Simulation summary

LAK with a full core hole on r2SCAN geometries predicts that an O atom (neighbours Ga at 1.85 Å (which has 4 O), In at 2.12 Å (5 O), In at 2.15 Å (5 O); 3.6 Å from the defect) at an O vacancy (charge 0; the missing O was bonded to 3 In and 1 Ga; nearest metals Ga at 1.4 Å, In at 1.9 Å, In at 2.2 Å, In at 2.6 Å and Ga at 3.4 Å) in InGaZnO₄ in the amorphous phase (spectrum broadened by 1 eV, photon energies calibrated using the experimental ZnO peak) (remark: such values missed their lab check; a learned potential made the glass) has an O K-edge XANES onset energy at σ = 0.25 Mb of 531.88 eV, an intensity-weighted mean energy of the O K-edge absorption (528–548 eV) of 538.49 eV, an energy of the 1st of 2 peaks in the oxygen K-edge X-ray absorption spectrum of 533.3 eV and an O K-edge absorption peak energy (2nd of 2 peaks) of 539.1 eV.